MgNaN (Pbcm) | Pollmann-Büttner model on r2SCAN, with the ions' screening | direct excitonic binding energy corrected for screening by lattice polarization: 0.0093 eV | direct exciton radius aX (lattice polarisation included): 30.4 angstrom